Computed values

Task: estimate the Stillinger-Weber (force field) result for zinc blende ZnS [F-43m] (biaxially strained by +2.4% in the (001) plane, cell otherwise fixed).
Answer: strain energy Es 10.72 meV atom⁻¹ and ⟨σ∥⟩ (tension positive) 3.476 GPa

Task: estimate the r2SCAN result for Ge₃SSe₅ [P3m1] (remark: doubtful: it includes the strain energy of another functional's geometry).
Answer: E_form -0.2 eV/atom